Relaxed structures from a DFT study of F on C's site at the Si core of the basal 90° Shockley partial in SiC (P63mc)

They can include metastable forms and reference structures, such as a clean host or a free molecule. Learned potentials proposed many of the starting structures, and made any amorphous part.

The defect in the dipole's cell (C447FSi448, charge +1), relaxed in r2SCAN:
896
Lattice="19.5304 -20.1947 -1.4829 17.7455 20.1947 1.5496 0 0 12.3107" pbc="T T T"
C 7.015 -2.981 -0.085
C 28.192 -2.592 -0.058
Si 5.34 -2.254 -0.106
C 19.113 -17.968 -0.039
Si 20.911 -17.345 -0.038
C 20.987 -15.452 -0.012
C 15.692 -15.421 -0.018
Si 17.467 -14.799 -0.011
Si 22.78 -14.829 -0.004
C 17.499 -12.907 0.012
C 22.813 -12.925 0.025
Si 15.736 -12.273 0.013
Si 21.04 -12.289 0.022
Si 26.387 -12.318 0.048
C 10.426 -10.416 0.023
C 15.733 -10.396 0.033
C 21.046 -10.395 0.043
Si 13.959 -9.778 0.033
Si 19.266 -9.762 0.042
C 8.645 -7.953 0.005
Si 10.417 -7.357 0.037
C 31.809 -5.313 0.022
Si 6.936 -4.854 -0.033
Si 28.173 -4.579 0.029
C 33.767 -2.811 -0.01
Si 32.022 -2.142 -0.01
C 26.395 -10.399 0.055
Si 24.613 -9.754 0.052
C 13.936 -7.9 0.052
C 19.239 -7.867 0.063
C 24.607 -7.834 0.068
C 29.969 -7.824 0.055
Si 15.689 -7.259 0.062
Si 21.008 -7.236 0.071
Si 26.39 -7.185 0.07
C 10.409 -5.509 0.062
C 15.636 -5.376 0.088
C 20.948 -5.345 0.095
C 26.374 -5.255 0.084
Si 12.135 -4.819 0.086
Si 17.382 -4.728 0.095
Si 22.71 -4.701 0.107
C 12.082 -2.934 0.134
C 17.268 -2.836 0.12
C 22.582 -2.807 0.147
Si 15.474 -2.218 0.128
Si 20.766 -2.19 0.132
Si 26.186 -2.071 0.128
C 20.566 -0.306 0.145
Si 18.76 0.323 0.134
Si 10.32 -2.407 0.157
C 15.25 -0.333 0.156
Si 13.424 0.279 0.2
Si 24.036 0.368 0.198
C 25.835 -0.222 0.301
C 9.897 -0.573 0.453
C 8.311 -0.559 1.1
C 29.636 -0.186 1.296
C 4.445 -2.877 1.445
Si 7.892 -2.392 1.441
Si 2.725 -2.214 1.447
C 2.941 -0.319 1.407
Si 4.768 0.292 1.361
Si 31.43 0.398 1.421
C 4.944 2.183 1.427
Si 6.783 2.767 1.437
Si 18.256 -17.329 1.502
C 23.661 -15.472 1.53
C 18.332 -15.44 1.524
Si 14.836 -14.772 1.525
Si 20.115 -14.812 1.53
C 14.856 -12.892 1.548
Si 13.091 -12.268 1.549
Si 7.765 -7.352 1.537
C 7.779 -5.496 1.52
C 31.014 -2.752 1.519
Si 34.696 -2.182 1.522
Si 29.228 -2.038 1.494
C 34.897 -0.289 1.483
Si 36.701 0.336 1.495
C 31.594 2.281 1.494
Si 33.37 2.889 1.508
Si 28.165 3.031 1.525
C 6.823 4.676 1.494
C 28.179 4.874 1.54
Si 29.949 5.457 1.537
Si 10.427 10.435 1.546
C 15.8 12.311 1.528
C 21.1 12.281 1.532
Si 17.587 12.93 1.525
Si 22.872 12.885 1.534
Si 12.241 12.974 1.527
C 17.649 14.824 1.502
C 22.91 14.762 1.509
Si 14.108 15.484 1.499
Si 19.442 15.451 1.498
C 19.566 17.348 1.466
Si 17.828 17.997 1.466
C 20.15 -12.914 1.555
C 25.488 -12.946 1.579
Si 18.382 -12.282 1.555
Si 23.711 -12.297 1.568
C 13.085 -10.405 1.567
C 18.384 -10.395 1.576
C 23.721 -10.391 1.586
Si 11.31 -9.806 1.565
Si 16.609 -9.764 1.577
Si 21.937 -9.757 1.585
Si 27.288 -9.749 1.597
C 11.298 -7.946 1.577
C 16.581 -7.876 1.598
C 21.921 -7.852 1.604
C 27.292 -7.817 1.605
Si 13.048 -7.297 1.593
Si 18.342 -7.244 1.605
Si 23.698 -7.213 1.611
Si 29.074 -7.17 1.591
C 13.013 -5.425 1.621
C 18.283 -5.357 1.63
C 23.657 -5.311 1.633
C 29.088 -5.225 1.576
Si 9.541 -4.918 1.602
Si 14.745 -4.752 1.631
Si 20.038 -4.716 1.638
Si 30.926 -4.657 1.56
Si 25.436 -4.647 1.638
C 10.51 2.086 1.649
C 21.247 2.227 1.648
C 26.433 2.386 1.637
Si 12.303 2.77 1.649
Si 17.697 2.837 1.643
Si 22.984 2.875 1.647
C 12.237 4.674 1.605
C 17.613 4.726 1.613
C 22.921 4.757 1.611
Si 8.628 5.287 1.562
Si 14.02 5.332 1.605
Si 19.377 5.364 1.609
Si 24.662 5.428 1.595
C 8.636 7.22 1.557
C 13.991 7.241 1.579
C 19.338 7.257 1.584
C 24.642 7.297 1.577
C 29.953 7.322 1.557
Si 12.204 7.864 1.57
Si 17.558 7.879 1.579
Si 22.868 7.892 1.579
Si 28.178 7.923 1.561
C 12.205 9.781 1.551
C 17.549 9.771 1.556
C 22.855 9.763 1.562
Si 15.776 10.407 1.55
Si 21.088 10.395 1.555
Si 26.395 10.379 1.565
C 9.558 -3.088 1.667
C 14.645 -2.859 1.664
C 19.916 -2.823 1.666
C 25.35 -2.747 1.677
Si 12.863 -2.26 1.683
Si 18.111 -2.202 1.662
Si 23.47 -2.159 1.676
C 17.913 -0.316 1.674
C 23.215 -0.281 1.725
Si 16.1 0.31 1.686
Si 21.41 0.337 1.686
C 15.935 2.203 1.652
C 12.574 -0.377 1.766
Si 10.704 0.186 1.893
Si 26.622 0.543 1.883
Si 7.497 0.206 2.746
Si 28.838 0.558 2.798
C 5.626 -0.36 2.872
C 19.114 -17.968 3.037
Si 20.912 -17.344 3.039
Si 6.936 -4.854 3.044
C 7.015 -2.981 2.993
Si 5.339 -2.254 2.972
Si 31.99 -2.142 3.043
C 32.254 -0.257 2.969
Si 2.087 0.322 2.954
Si 34.056 0.356 3.015
C 7.689 2.105 2.967
C 2.25 2.213 2.978
C 34.215 2.243 3.043
C 29.012 2.4 3.038
Si 4.064 2.826 2.974
Si 30.772 2.952 3.04
Si 5.933 5.331 3.034
C 14.979 14.841 3.041
C 20.293 14.805 3.042
Si 22.075 15.421 3.039
Si 16.787 15.465 3.037
C 16.913 17.363 3.011
C 20.988 -15.451 3.065
C 15.693 -15.421 3.06
Si 17.468 -14.798 3.066
Si 22.78 -14.827 3.073
C 17.499 -12.907 3.09
C 22.814 -12.922 3.101
Si 15.736 -12.273 3.09
Si 21.041 -12.287 3.098
Si 26.388 -12.315 3.125
C 10.426 -10.416 3.101
C 15.732 -10.396 3.11
C 21.048 -10.392 3.119
C 26.396 -10.395 3.132
Si 13.959 -9.778 3.11
Si 19.268 -9.76 3.119
Si 24.615 -9.749 3.129
C 8.645 -7.953 3.083
C 13.935 -7.9 3.13
C 19.244 -7.864 3.14
C 24.611 -7.83 3.146
C 29.969 -7.816 3.132
Si 10.417 -7.357 3.115
Si 15.689 -7.258 3.139
Si 21.014 -7.232 3.147
Si 26.393 -7.179 3.148
C 10.409 -5.509 3.14
C 31.814 -5.311 3.102
Si 28.175 -4.576 3.117
C 33.753 -2.808 3.062
C 28.172 -2.598 3.073
Si 9.546 2.693 3.14
C 9.529 4.628 3.119
C 25.546 4.829 3.136
C 30.814 4.82 3.069
Si 11.32 5.297 3.134
Si 16.708 5.353 3.146
Si 22.029 5.38 3.146
Si 27.298 5.472 3.088
C 11.31 7.223 3.111
C 16.67 7.253 3.121
C 21.995 7.265 3.122
C 27.293 7.328 3.098
Si 9.53 7.865 3.096
Si 14.884 7.873 3.115
Si 20.219 7.882 3.119
Si 25.517 7.912 3.112
C 9.534 9.791 3.085
C 14.881 9.774 3.093
C 20.207 9.765 3.098
C 25.509 9.771 3.105
Si 13.104 10.417 3.087
Si 18.438 10.402 3.091
Si 23.736 10.384 3.098
C 13.125 12.332 3.069
C 18.458 12.298 3.068
C 23.738 12.257 3.078
Si 14.922 12.943 3.064
Si 20.236 12.916 3.066
C 15.636 -5.376 3.165
C 20.96 -5.34 3.17
C 26.379 -5.253 3.164
Si 12.135 -4.819 3.163
Si 17.38 -4.728 3.172
Si 22.728 -4.695 3.179
C 12.081 -2.934 3.212
C 17.265 -2.836 3.197
C 22.615 -2.801 3.212
Si 10.319 -2.408 3.234
Si 15.472 -2.218 3.205
Si 20.78 -2.189 3.203
Si 26.216 -2.07 3.218
C 15.25 -0.333 3.233
C 20.571 -0.305 3.221
Si 18.763 0.323 3.211
C 13.244 2.172 3.201
C 18.603 2.215 3.186
C 23.867 2.257 3.193
Si 15.017 2.819 3.186
Si 20.354 2.85 3.182
Si 25.568 2.969 3.176
C 14.934 4.711 3.15
C 20.275 4.736 3.152
Si 13.423 0.279 3.278
Si 24.043 0.369 3.278
C 25.844 -0.218 3.383
C 9.897 -0.573 3.531
C 8.311 -0.559 4.178
C 29.637 -0.183 4.369
Si 4.768 0.292 4.439
C 4.445 -2.877 4.523
Si 7.892 -2.392 4.519
Si 2.725 -2.214 4.524
C 2.941 -0.318 4.485
Si 31.433 0.399 4.492
C 4.944 2.183 4.505
Si 6.783 2.767 4.515
C 19.569 17.348 4.542
Si 17.832 17.996 4.541
C 18.022 19.892 4.514
Si 18.259 -17.327 4.578
C 23.661 -15.472 4.607
C 18.334 -15.438 4.601
Si 14.838 -14.769 4.602
Si 20.116 -14.811 4.607
C 14.857 -12.89 4.626
C 20.151 -12.913 4.632
Si 13.09 -12.269 4.627
Si 18.383 -12.281 4.632
Si 23.711 -12.297 4.645
C 13.085 -10.405 4.645
Si 11.31 -9.806 4.643
Si 7.765 -7.351 4.615
C 7.779 -5.496 4.598
Si 30.928 -4.657 4.638
C 31.022 -2.75 4.597
Si 34.705 -2.182 4.586
Si 29.235 -2.034 4.553
C 34.902 -0.288 4.555
Si 36.704 0.337 4.57
C 31.595 2.282 4.57
Si 33.372 2.889 4.583
Si 28.165 3.033 4.597
C 6.823 4.677 4.572
C 28.178 4.875 4.614
Si 8.628 5.287 4.639
Si 29.949 5.458 4.613
C 8.636 7.222 4.634
C 29.953 7.323 4.635
Si 12.203 7.866 4.648
Si 28.178 7.923 4.639
C 12.204 9.782 4.629
C 17.55 9.771 4.634
C 22.855 9.763 4.64
Si 10.427 10.441 4.623
Si 15.776 10.407 4.628
Si 21.088 10.395 4.633
Si 26.395 10.379 4.643
C 15.8 12.31 4.606
C 21.1 12.281 4.61
Si 17.587 12.93 4.603
Si 22.872 12.885 4.611
Si 12.241 12.976 4.605
C 17.649 14.823 4.579
C 22.91 14.762 4.587
Si 14.107 15.486 4.576
Si 19.442 15.45 4.575
C 25.488 -12.945 4.655
C 18.384 -10.394 4.652
C 23.722 -10.39 4.662
Si 16.609 -9.764 4.653
Si 21.937 -9.757 4.662
Si 27.288 -9.747 4.674
C 11.298 -7.946 4.654
C 16.581 -7.875 4.674
C 21.921 -7.852 4.682
C 27.292 -7.815 4.683
Si 13.048 -7.297 4.67
Si 18.343 -7.244 4.681
Si 23.699 -7.212 4.688
Si 29.074 -7.166 4.672
C 13.013 -5.425 4.698
C 18.284 -5.356 4.705
C 23.659 -5.31 4.711
C 29.09 -5.221 4.664
Si 9.541 -4.918 4.68
Si 14.745 -4.752 4.709
Si 20.04 -4.716 4.711
Si 25.438 -4.646 4.715
C 9.558 -3.088 4.744
C 14.645 -2.859 4.742
C 19.92 -2.823 4.735
Si 18.113 -2.202 4.735
C 10.51 2.086 4.727
C 15.936 2.203 4.73
C 21.248 2.227 4.727
C 26.433 2.387 4.718
Si 12.303 2.77 4.726
Si 17.698 2.837 4.72
Si 22.985 2.875 4.726
C 12.236 4.674 4.683
C 17.613 4.726 4.69
C 22.921 4.757 4.69
Si 14.02 5.332 4.682
Si 19.377 5.364 4.686
Si 24.663 5.428 4.675
C 13.99 7.242 4.657
C 19.338 7.256 4.661
C 24.642 7.297 4.655
Si 17.558 7.879 4.656
Si 22.868 7.892 4.657
C 25.359 -2.746 4.76
Si 12.863 -2.26 4.761
Si 23.476 -2.159 4.755
C 12.574 -0.377 4.844
C 17.914 -0.317 4.75
C 23.217 -0.282 4.804
Si 16.1 0.309 4.763
Si 21.412 0.337 4.764
Si 10.704 0.186 4.971
Si 26.621 0.543 4.967
Si 7.497 0.207 5.824
Si 28.843 0.584 5.857
Si 5.339 -2.254 6.05
C 5.625 -0.36 5.95
C 32.272 -0.252 6.04
Si 2.086 0.322 6.032
C 7.689 2.105 6.045
C 19.114 -17.967 6.116
Si 20.912 -17.344 6.116
C 20.988 -15.451 6.142
C 15.697 -15.416 6.137
Si 17.47 -14.795 6.144
Si 22.78 -14.829 6.15
Si 6.936 -4.854 6.122
C 7.015 -2.981 6.071
C 33.786 -2.813 6.128
Si 32.051 -2.142 6.089
Si 34.067 0.36 6.087
C 2.249 2.213 6.056
C 34.22 2.246 6.119
C 29.015 2.414 6.111
Si 4.063 2.826 6.051
Si 30.776 2.959 6.114
C 30.816 4.825 6.146
Si 5.933 5.332 6.112
C 13.125 12.332 6.147
C 18.458 12.298 6.146
Si 14.922 12.943 6.141
Si 20.236 12.916 6.144
C 14.98 14.841 6.117
C 20.292 14.806 6.119
Si 22.074 15.421 6.117
Si 16.788 15.464 6.113
C 16.919 17.362 6.082
C 17.5 -12.905 6.167
C 22.814 -12.924 6.176
Si 15.737 -12.273 6.168
Si 21.041 -12.288 6.175
Si 26.388 -12.317 6.201
C 10.426 -10.416 6.179
C 15.733 -10.396 6.188
C 21.047 -10.394 6.194
C 26.395 -10.398 6.208
Si 13.959 -9.778 6.188
Si 19.266 -9.761 6.196
Si 24.614 -9.753 6.206
C 8.645 -7.953 6.16
C 13.936 -7.9 6.207
C 19.24 -7.866 6.216
C 24.608 -7.832 6.224
C 29.967 -7.815 6.213
Si 10.417 -7.357 6.193
Si 15.689 -7.259 6.216
Si 21.009 -7.235 6.223
Si 26.392 -7.181 6.226
C 10.409 -5.509 6.217
C 15.637 -5.376 6.242
C 20.952 -5.344 6.245
C 26.378 -5.251 6.245
C 31.811 -5.314 6.181
Si 12.135 -4.819 6.241
Si 17.382 -4.728 6.248
Si 28.177 -4.57 6.211
C 28.203 -2.586 6.209
Si 9.546 2.693 6.217
C 9.529 4.628 6.197
C 14.934 4.711 6.228
C 20.274 4.735 6.23
C 25.547 4.825 6.215
Si 11.32 5.298 6.212
Si 16.708 5.353 6.224
Si 22.029 5.379 6.224
Si 27.299 5.468 6.167
C 11.31 7.223 6.189
C 16.67 7.253 6.199
C 21.995 7.264 6.2
C 27.294 7.325 6.177
Si 9.53 7.866 6.174
Si 14.884 7.873 6.193
Si 20.218 7.882 6.197
Si 25.518 7.911 6.19
C 9.535 9.793 6.163
C 14.88 9.774 6.171
C 20.207 9.765 6.175
C 25.509 9.771 6.183
Si 13.104 10.418 6.164
Si 18.438 10.402 6.169
Si 23.736 10.384 6.176
C 23.738 12.257 6.156
Si 22.715 -4.7 6.251
C 12.081 -2.934 6.289
C 17.268 -2.836 6.273
C 22.595 -2.805 6.278
Si 10.319 -2.408 6.312
Si 15.474 -2.219 6.282
Si 20.772 -2.19 6.275
Si 26.205 -2.071 6.317
C 15.25 -0.333 6.31
C 20.569 -0.306 6.297
Si 18.762 0.323 6.287
C 13.244 2.172 6.278
C 18.602 2.215 6.263
C 23.867 2.255 6.272
Si 15.017 2.819 6.263
Si 20.353 2.85 6.26
Si 25.571 2.964 6.257
Si 13.424 0.279 6.355
Si 24.04 0.366 6.358
C 25.841 -0.225 6.465
C 9.897 -0.573 6.608
C 8.311 -0.559 7.256
Si 29.466 -1.944 7.442
C 29.68 -0.131 7.422
Si 4.767 0.293 7.517
C 4.444 -2.877 7.601
C 31.108 -2.751 7.635
Si 7.892 -2.392 7.597
Si 2.724 -2.214 7.602
C 2.94 -0.318 7.562
C 34.898 -0.286 7.636
Si 36.703 0.338 7.649
Si 31.468 0.428 7.563
C 4.944 2.184 7.582
C 31.607 2.298 7.645
Si 6.783 2.767 7.592
C 6.823 4.676 7.649
C 19.567 17.348 7.62
Si 17.829 17.997 7.618
C 18.02 19.893 7.592
Si 18.259 -17.327 7.658
C 23.66 -15.472 7.685
C 18.334 -15.438 7.679
Si 14.838 -14.77 7.68
Si 20.116 -14.811 7.685
C 14.857 -12.891 7.703
C 20.151 -12.914 7.709
C 25.487 -12.947 7.732
Si 13.091 -12.269 7.705
Si 18.383 -12.282 7.71
Si 23.71 -12.302 7.721
C 13.085 -10.405 7.723
C 18.384 -10.395 7.73
C 23.717 -10.398 7.737
Si 11.31 -9.806 7.72
Si 16.609 -9.764 7.731
Si 21.933 -9.762 7.739
C 11.298 -7.946 7.732
Si 7.765 -7.352 7.693
Si 13.049 -7.297 7.748
C 7.779 -5.496 7.676
Si 30.929 -4.657 7.715
Si 34.703 -2.179 7.669
Si 33.381 2.898 7.66
Si 28.167 3.023 7.677
C 28.179 4.867 7.695
Si 8.628 5.287 7.717
Si 29.949 5.455 7.691
C 8.636 7.221 7.711
C 13.99 7.242 7.735
C 19.338 7.257 7.739
C 24.642 7.297 7.733
C 29.953 7.321 7.713
Si 12.203 7.866 7.726
Si 17.557 7.879 7.734
Si 22.867 7.892 7.734
Si 28.178 7.923 7.717
C 12.204 9.783 7.707
C 17.549 9.771 7.712
C 22.855 9.763 7.717
Si 10.426 10.44 7.702
Si 15.776 10.407 7.706
Si 21.088 10.395 7.711
Si 26.395 10.379 7.721
C 15.8 12.311 7.684
C 21.1 12.281 7.688
Si 17.587 12.93 7.68
Si 22.872 12.885 7.689
Si 12.241 12.975 7.683
C 17.649 14.824 7.657
C 22.91 14.762 7.665
Si 14.112 15.484 7.653
Si 19.442 15.451 7.653
Si 27.286 -9.755 7.751
C 16.58 -7.876 7.752
C 21.911 -7.86 7.758
C 27.285 -7.824 7.762
Si 18.342 -7.245 7.759
Si 23.685 -7.226 7.765
Si 29.068 -7.175 7.756
C 13.014 -5.425 7.776
C 18.283 -5.358 7.783
C 23.632 -5.327 7.785
C 29.07 -5.21 7.758
Si 9.541 -4.918 7.757
Si 14.745 -4.752 7.786
Si 20.038 -4.718 7.789
Si 25.399 -4.674 7.784
C 9.558 -3.088 7.822
C 14.646 -2.859 7.819
C 19.92 -2.824 7.813
C 25.287 -2.776 7.813
Si 12.864 -2.26 7.838
Si 18.113 -2.202 7.814
Si 23.442 -2.167 7.823
C 17.913 -0.317 7.828
Si 16.1 0.309 7.84
Si 21.407 0.336 7.841
C 10.51 2.086 7.804
C 15.935 2.202 7.807
C 21.246 2.226 7.804
C 26.438 2.37 7.798
Si 12.303 2.77 7.804
Si 17.697 2.837 7.797
Si 22.983 2.873 7.803
C 12.236 4.674 7.76
C 17.613 4.726 7.768
C 22.92 4.756 7.767
Si 14.019 5.332 7.76
Si 19.377 5.364 7.764
Si 24.662 5.427 7.752
C 12.575 -0.377 7.921
C 23.21 -0.287 7.88
Si 10.704 0.186 8.048
Si 26.625 0.517 8.051
Si 7.497 0.206 8.902
C 5.625 -0.36 9.028
Si 28.852 0.558 8.951
C 7.014 -2.981 9.148
Si 5.339 -2.254 9.127
F 28.936 -2.24 9.098
C 32.259 -0.243 9.125
Si 2.086 0.322 9.11
C 7.688 2.105 9.122
C 2.249 2.213 9.134
Si 4.063 2.826 9.129
C 19.113 -17.967 9.194
Si 20.912 -17.344 9.195
C 20.988 -15.451 9.22
C 15.695 -15.418 9.215
Si 17.469 -14.797 9.222
Si 22.78 -14.829 9.228
C 17.5 -12.906 9.245
Si 15.737 -12.273 9.246
C 8.645 -7.953 9.238
Si 6.936 -4.854 9.2
C 33.77 -2.807 9.218
Si 32.033 -2.127 9.192
Si 34.064 0.362 9.172
C 34.219 2.248 9.198
C 29.021 2.394 9.191
Si 30.78 2.955 9.195
C 30.816 4.821 9.224
Si 5.933 5.33 9.189
Si 27.298 5.467 9.244
C 9.534 9.79 9.24
C 14.88 9.775 9.248
Si 13.104 10.418 9.242
Si 18.438 10.402 9.247
C 13.125 12.334 9.225
C 18.458 12.299 9.223
C 23.738 12.257 9.233
Si 14.923 12.944 9.219
Si 20.236 12.917 9.222
C 14.98 14.844 9.197
C 20.292 14.806 9.197
Si 22.074 15.421 9.195
Si 16.789 15.465 9.192
C 16.916 17.364 9.164
C 22.814 -12.924 9.256
Si 21.04 -12.29 9.254
Si 26.387 -12.32 9.28
C 10.426 -10.416 9.256
C 15.733 -10.396 9.266
C 21.046 -10.396 9.274
C 26.392 -10.401 9.287
Si 13.959 -9.778 9.266
Si 19.266 -9.763 9.275
Si 24.602 -9.769 9.284
C 13.936 -7.9 9.285
C 19.238 -7.867 9.295
C 24.582 -7.864 9.302
C 29.97 -7.822 9.287
Si 10.417 -7.357 9.27
Si 15.689 -7.259 9.294
Si 21.007 -7.239 9.302
Si 26.356 -7.231 9.304
C 10.409 -5.509 9.295
C 15.636 -5.376 9.32
C 20.948 -5.347 9.325
C 26.285 -5.339 9.325
C 31.813 -5.304 9.257
Si 12.135 -4.819 9.319
Si 17.382 -4.729 9.327
Si 22.711 -4.705 9.334
Si 28.04 -4.709 9.305
C 18.601 2.214 9.341
C 23.866 2.251 9.348
Si 9.546 2.692 9.295
Si 15.017 2.819 9.341
Si 20.352 2.85 9.337
Si 25.569 2.962 9.33
C 9.529 4.627 9.274
C 14.934 4.711 9.305
C 20.274 4.736 9.307
C 25.546 4.824 9.29
Si 11.321 5.297 9.289
Si 16.708 5.353 9.301
Si 22.028 5.379 9.301
C 11.31 7.222 9.267
C 16.67 7.253 9.276
C 21.995 7.264 9.277
C 27.293 7.325 9.254
Si 9.53 7.864 9.251
Si 14.884 7.873 9.27
Si 20.218 7.882 9.274
Si 25.518 7.911 9.267
C 20.206 9.766 9.253
C 25.509 9.771 9.261
Si 23.736 10.384 9.253
C 12.082 -2.934 9.367
C 17.268 -2.836 9.351
C 22.593 -2.809 9.366
Si 10.32 -2.407 9.39
Si 15.474 -2.219 9.36
Si 20.77 -2.191 9.357
Si 26.07 -2.164 9.408
C 15.25 -0.333 9.388
C 20.566 -0.307 9.376
Si 13.424 0.279 9.433
Si 18.76 0.322 9.365
Si 24.034 0.359 9.435
C 13.244 2.172 9.356
C 25.838 -0.255 9.546
C 9.897 -0.574 9.686
C 8.311 -0.559 10.333
C 2.94 -0.318 10.64
C 29.654 -0.15 10.556
Si 4.767 0.292 10.595
Si 18.257 -17.328 10.736
C 4.444 -2.877 10.679
Si 7.892 -2.392 10.674
Si 2.724 -2.214 10.68
C 34.897 -0.286 10.716
Si 36.702 0.337 10.728
Si 31.451 0.416 10.66
C 4.944 2.183 10.66
C 31.601 2.291 10.728
Si 6.783 2.767 10.67
Si 33.377 2.894 10.741
C 6.822 4.676 10.727
C 17.649 14.824 10.735
C 22.91 14.762 10.742
Si 14.111 15.488 10.732
Si 19.442 15.451 10.731
C 19.566 17.348 10.699
Si 17.829 17.997 10.698
C 18.019 19.893 10.671
C 23.66 -15.472 10.763
C 18.333 -15.439 10.757
Si 14.837 -14.77 10.758
Si 20.115 -14.812 10.763
C 14.857 -12.891 10.781
C 20.151 -12.914 10.788
C 25.487 -12.947 10.812
Si 13.091 -12.269 10.782
Si 18.383 -12.282 10.788
Si 23.71 -12.302 10.803
C 13.085 -10.405 10.8
C 18.384 -10.395 10.809
C 23.717 -10.399 10.822
Si 11.31 -9.806 10.798
Si 16.609 -9.765 10.809
Si 21.932 -9.763 10.819
Si 27.285 -9.758 10.831
C 11.298 -7.946 10.81
C 16.58 -7.876 10.831
C 21.91 -7.861 10.839
C 27.285 -7.829 10.838
Si 7.765 -7.352 10.77
Si 13.049 -7.297 10.826
Si 18.342 -7.245 10.838
Si 23.683 -7.228 10.845
Si 29.07 -7.189 10.825
C 7.779 -5.496 10.753
C 29.076 -5.239 10.812
Si 9.541 -4.918 10.835
Si 30.923 -4.665 10.791
C 31.065 -2.753 10.762
Si 34.699 -2.179 10.754
Si 28.167 3.024 10.754
C 12.237 4.674 10.838
C 17.613 4.726 10.846
C 22.92 4.756 10.844
C 28.18 4.868 10.77
Si 8.628 5.286 10.795
Si 14.02 5.332 10.838
Si 19.377 5.364 10.841
Si 24.662 5.427 10.828
Si 29.949 5.455 10.769
C 8.636 7.219 10.789
C 13.991 7.241 10.812
C 19.338 7.257 10.816
C 24.642 7.296 10.81
C 29.953 7.321 10.79
Si 12.203 7.864 10.803
Si 17.557 7.879 10.812
Si 22.867 7.892 10.812
Si 28.178 7.922 10.794
C 12.205 9.781 10.784
C 17.549 9.771 10.789
C 22.855 9.763 10.795
Si 10.428 10.435 10.778
Si 15.776 10.407 10.783
Si 21.088 10.395 10.788
Si 26.395 10.379 10.798
C 15.8 12.311 10.761
C 21.1 12.281 10.765
Si 17.587 12.93 10.758
Si 22.872 12.885 10.767
Si 12.241 12.976 10.76
C 13.014 -5.425 10.853
C 18.282 -5.358 10.862
C 23.626 -5.331 10.872
Si 14.745 -4.752 10.864
Si 20.037 -4.718 10.87
Si 25.389 -4.676 10.886
C 9.558 -3.088 10.9
C 14.647 -2.859 10.897
C 19.918 -2.824 10.895
Si 12.864 -2.26 10.916
Si 18.112 -2.202 10.893
Si 23.426 -2.168 10.925
Si 29.4 -1.956 10.862
C 17.913 -0.317 10.906
Si 16.1 0.309 10.918
Si 21.404 0.337 10.919
C 10.51 2.086 10.882
C 15.935 2.203 10.885
C 21.245 2.227 10.882
C 26.434 2.378 10.868
Si 12.303 2.77 10.882
Si 17.697 2.837 10.875
Si 22.983 2.873 10.88
C 25.251 -2.781 10.956
C 12.575 -0.377 10.999
C 23.204 -0.287 10.961
Si 10.704 0.186 11.126
Si 26.621 0.533 11.116
Si 7.497 0.206 11.979
C 5.626 -0.36 12.105
Si 28.833 0.581 12.054
C 32.26 -0.255 12.208
Si 2.086 0.322 12.188
C 7.689 2.105 12.2
C 2.249 2.213 12.212
Si 4.063 2.826 12.207
C 16.913 17.364 12.243
Si 34.06 0.358 12.252
C 34.216 2.245 12.277
C 29.013 2.412 12.275
Si 30.775 2.956 12.276
C 30.815 4.823 12.303
Si 5.933 5.33 12.267
Si 27.299 5.467 12.321
C 11.31 7.222 12.344
C 27.294 7.325 12.331
Si 9.53 7.863 12.329
Si 14.884 7.873 12.348
Si 25.518 7.911 12.344
C 9.534 9.789 12.318
C 14.881 9.775 12.326
C 20.207 9.766 12.331
C 25.509 9.77 12.338
Si 13.104 10.417 12.319
Si 18.438 10.402 12.324
Si 23.736 10.384 12.331
C 13.125 12.334 12.301
C 18.458 12.299 12.301
C 23.738 12.257 12.311
Si 14.922 12.944 12.296
Si 20.236 12.917 12.3
C 14.98 14.843 12.274
C 20.292 14.806 12.275
Si 22.074 15.421 12.272
Si 16.788 15.465 12.27
C 13.244 2.172 12.434
C 18.601 2.215 12.419
C 23.866 2.256 12.424
Si 9.546 2.692 12.373
Si 15.017 2.819 12.419
Si 20.352 2.85 12.415
Si 25.569 2.966 12.406
C 9.529 4.627 12.352
C 14.934 4.711 12.383
C 20.274 4.736 12.385
C 25.546 4.826 12.367
Si 11.321 5.297 12.367
Si 16.708 5.353 12.379
Si 22.028 5.379 12.379
C 16.67 7.253 12.354
C 21.995 7.264 12.355
Si 20.218 7.882 12.352
C 18.019 19.893 13.749
